Q: What does PBEsol give for a (110)-oriented Heusler Ni2MnSn surface (4.2 Å film)?
A: The surface energy γ is 1.5 J/m^2.

Task: estimate the PET-MAD-S 1.6 (machine-learned potential) result for CuAl5 (P2/m) (remark: without LO-TO splitting).
Answer: ω_max(Γ) 377 1/cm

Task: estimate the PBE result for substitutional Se on the As site in pyrite-type palladium diarsenide (1 in 16).
Answer: energy of substitution -0.1 eV

Task: estimate the r2SCAN result for the (010) surface of PbSO3 (P21/m) (10.8 Å film).
Answer: ionization potential (IP) 6.3 eV

Task: estimate the LAK result for a (100)-oriented gamma-triphosphorus pentanitride surface (Imm2) (5.2 Å film) (remark: doubtful: it includes the strain energy of another functional's geometry).
Answer: surface energy γ 1.9 J/m^2

Task: estimate the SevenNet-0 (machine-learned potential) result for O substituting for N (site 2 of 4) in In5GaN6 (Pmm2) (1 in 12).
Answer: energy of substitution -2.7 eV

Task: estimate the SevenNet-0 (machine-learned potential) result for a neutral Mg interstitial in La2MgIn9 (P-3m1) (36-atom cell, from the pure elements).
Answer: ΔEf 0.1 eV

Task: estimate the PBEsol result for CoNiZrTiO6 (R3) (remark: doubtful: the gap is so narrow that the bands may be inverted).
Answer: harmonic mean of the directional hole effective masses 5.810 m_e

Q: What does PBE+D3 give for the (110) surface of KRbAu2 (Fm-3m) (8.7 Å film)?
A: The surface energy γ is 0.4 J/m^2.

Task: estimate the PBEsol result for Ru3Pd (Pm-3m).
Answer: bulk modulus 309 GPa

Task: estimate the PBEsol result for Si3Ge2Sn (Imm2).
Answer: atomic volume 23 Å³/atom

Q: What does r2SCAN give for substitutional Bi on the Mo site in TiMoS2Te2 (P-6m2) (25% Bi)?
A: The electronic density of states near the Fermi level (within about 0.4 eV) is 0.513 states/eV per atom.

Q: What does PW91 give for the (111) surface of Co (Fm-3m) (10.2 Å film)?
A: The calculated bandgap is 0.0 eV.
Experiment gives bulk Co (A1, Fm-3m) a band gap of 0 eV (metallic, no gap).

Task: estimate the SevenNet-l3i5 (machine-learned potential) result for the (11-20) surface of TlBiSeTe (R3m) (8.7 Å film).
Answer: surface energy γ 0.2 J/m^2

Task: estimate the PBE result for ordered Sn0.5Ge0.5O (P4/nmm).
Answer: calculated widest gap in the density of states around EF 0.843 eV and calculated gap between the highest occupied and lowest unoccupied levels 0.843 eV

Task: estimate the LDA result for a (010)-oriented NaAgH2F4 surface (C2/m) (8.8 Å film) (remark: doubtful: it includes the strain energy of another functional's geometry).
Answer: surface energy γ 0.3 J/m^2